{"formula": "Mn2PdAu9", "sg": "P4/mmm", "xc": "r²SCAN", "average QTAIM charge of Mn [e]": 1.10, "average QTAIM charge of Pd [e]": 0.04, "average QTAIM charge of Au [e]": -0.25}